{"compound": "hcp Nb", "space_group": "P63/mmc", "method": "r²SCAN", "remark": "doubtful: it includes the strain energy of another functional's geometry", "E − E_fcc [meV per atom]": -15.69}
{"compound": "Mn-Ir-Co-Ni compound MnIrCoNi5", "space_group": "Pmmm", "method": "SevenNet-0 (machine-learned potential)", "bulk modulus B [GPa]": 193}
{"compound": "D022 VAl3", "space_group": "I4/mmm", "system": "+1.2% biaxial strain in the (001) plane", "experiment": "unstrained VAl3 (D022, I4/mmm): a = 3.78, c = 8.321 Å", "method": "r²SCAN", "lattice parameter along the a axis [Å]": 3.787, "unit cell dimension c [Å]": 8.199, "D_calc [g/cc]": 3.725, "average nearest-neighbor distance [Å]": 2.678, "minimum first-shell distance around Al [Å]": 2.678, "longest center-to-vertex distance in the Al coordination polyhedron [Å]": 2.790}
{"compound": "Mn2CoNi", "space_group": "Pmmm", "system": "at 4 GPa", "method": "r²SCAN", "near-Fermi-level density of states (DOS, window half-width ≈ 0.4 eV) [states/eV per atom]": 0.822, "near-EF spin polarization [%]": -43.62, "max. atomic spin moment ms [μ_B]": 3.381}
{"compound": "rock-salt magnesium selenide", "space_group": "Fm-3m", "system": "biaxially strained by +2.4% in the (111) plane", "method": "PBE+D4", "atomic volume [A^3/atom]": 21}
{"compound": "CuAl2B6", "space_group": "C2/m", "system": "-3.6% biaxial strain in the (001) plane", "method": "optB88-vdW", "near-Fermi-level density of states (DOS, window half-width ≈ 0.2 eV) [states/eV per atom]": 0.165}
{"compound": "HfNiGeSi", "space_group": "Pm", "system": "(001) plane strained biaxially by +2.4%, remaining dimensions unchanged", "method": "PBE", "average nearest-neighbor distance [Å]": 2.496, "minimum first-shell distance around Si [Å]": 2.345, "longest center-to-vertex distance in the Si coordination polyhedron [Å]": 2.473}
{"compound": "Sn3ZnO4", "space_group": "Fmm2", "method": "PBE+D3(BJ)", "E_rel (reference: Pmm2 ordering, 35% unlike pairs) [meV per atom]": -9.389}
{"compound": "GaAlNP", "space_group": "P3m1", "system": "biaxially strained by -2% in the (10-10) plane", "method": "r2SCAN+rVV10", "ΔE vs. the undeformed cell [meV per atom]": 9.278, "mean in-plane stress σ∥ (positive = tensile) [GPa]": -5.016}
{"compound": "Mn3PtNi8", "space_group": "P4/mmm", "system": "+1.2% biaxial strain in the (001) plane", "method": "PBE", "calculated E_gap [eV]": 0.0}
{"compound": "barium tantalum oxide BaTaO3", "space_group": "Pm-3m", "system": "biaxially strained by +1.5% in the (111) plane", "method": "PW91", "near-Fermi-level density of states (DOS, window half-width ≈ 0.2 eV) [states/eV per atom]": 0.251}
{"compound": "cubic strontium disilicide", "system": "biaxially strained by +0.75% in the (001) plane", "method": "PBEsol", "remark": "without LO-TO splitting", "top zone-centre optical mode [cm^-1]": 419}
{"compound": "NaVO2F2", "space_group": "P21/m", "method": "PBE+U", "net spin moment [μB per atom]": 0.0}
{"compound": "RhAl", "space_group": "P3m1", "experiment": "RhAl (Pm-3m): density = 8.1 g/cm³ (X-ray)", "method": "PBEsol", "D_calc [g/cc]": 7.559, "average nearest-neighbor distance [Å]": 2.479, "lattice parameter along the a axis [Å]": 2.810, "unit cell dimension c [Å]": 8.348, "mean distance between the aluminum site and the 12 closest atoms [Å]": 2.736}
{"compound": "ψ-Au3In2", "system": "uniaxially strained by +1% along [11-20]", "method": "PBEsol", "calculated E_gap [eV]": 0.0}
{"compound": "In4C2Ge", "space_group": "R3m", "system": "P = 4 GPa", "method": "r2SCAN+rVV10", "near-Fermi-level density of states (DOS, window half-width ≈ 0.2 eV) [states/eV per atom]": 0.283}